Computed values

Formula, Space group, Case, Functional, Result
YRh4Sn6, I-42m, -, r2SCAN, bulk modulus 121 GPa
Rh2TaAl, I4/mmm, -, r2SCAN, states at the Fermi level 0.33 per eV per atom
CaNiSn3, Cmmm, -, r2SCAN, states at Fermi level with spin-orbit coupling 0.32 per eV per atom
KAgMoCl6, P-31c, -, r²SCAN+U+rVV10, hole mass (in the ab plane) 3.8 m_e; hole mass (along c) 11 m_e
Sc6SbAs2Se3, C2/m, -, r2SCAN, unscreened plasma energy of free electrons 3.64 eV; least unscreened plasma energy over polarisations 2.99 eV; lowest plasmon 17.63 eV; sunlight absorbed by an opaque piece 59 %; daylight through a 10 nm film 49 %; width of hyperbolic range 0.00 eV
TcCl3, C2/m, -, r²SCAN+rVV10, hole density of states mass 11 m_e; effective density of valence states at 300 K 9e+20 per cm³; distance to the next valence band of its spin 0.14 eV
Au2InSb, R-3m, -, r2SCAN, plasma frequency 8.42 eV; rms Fermi velocity 11.7 ×10⁵ m/s; resistivity times mean free path 8.46 ×10⁻¹⁶ Ω m²; lowest plasma frequency 8.35 eV; highest plasma frequency 8.45 eV; resistivity times mean free path along best axis 8.37 ×10⁻¹⁶ Ω m²
NiVSe4, Cm, -, r²SCAN+rVV10, states at the Fermi level 0.39 per eV per atom
BaTiOF4, Pbcm, -, r2SCAN, mean Bader basin volume (Ba) 23.2 Å³; mean Bader basin volume (Ti) 6.6 Å³; mean Bader basin volume (O) 13.7 Å³; mean Bader basin volume (F) 13.6 Å³
Hf4InC2Te, P-6m2, -, r2SCAN, "band centre from the Fermi level (filled shells, C 2p) -3.76 eV; electrons per atom (filled shells, Te 5s) 1.6; band centre from the Fermi level (filled shells, Te 5s) -12.83 eV; electrons per atom (filled shells, Te 5p) 4.3; band centre from the Fermi level (filled shells, Te 5p) -4.49 eV"
LaCo2SbAs, P4/nmm, -, r2SCAN, mean Bader charge (La) 1.53 e; mean Bader charge (Co) -0.14 e; mean Bader charge (Sb) -0.64 e; mean Bader charge (As) -0.60 e
Nb2VAlB8, P6/mmm, -, r2SCAN, resistivity times mean free path along worst axis 13.4 ×10⁻¹⁶ Ω m²
LaPt4Sn, F-43m, -, r2SCAN, states at the Fermi level per eV per atom of its element (La 5d) 0.42; states at the Fermi level per eV per atom of its element (La 4f) 0.14; states at the Fermi level per eV per atom of its element (Pt 5d) 0.39; states at the Fermi level per eV per atom of its element (Sn 5s) 0.016; states at the Fermi level per eV per atom of its element (Sn 5p) 1.14
Bi3TcO7, P21, -, r2SCAN, states at the Fermi level 0.21 per eV per atom
Ba2Au6SnSi, R-3m, 119Sn Mössbauer spectrum, r2SCAN, isomer shift against CaSnO3 or SnO2 (Sn) 1.62 mm/s; quadrupole splitting (Sn) -0.18 mm/s; field gradient Vzz (Sn) 2.22 ×10²¹ V/m²; field gradient's asymmetry (Sn) 0.00
TiSbS4, C2/m, -, r²SCAN+rVV10, daylight through a 10 nm film 59 %; width of hyperbolic range 0.48 eV; mean interband ε2 from 800 to 2500 nm 4.8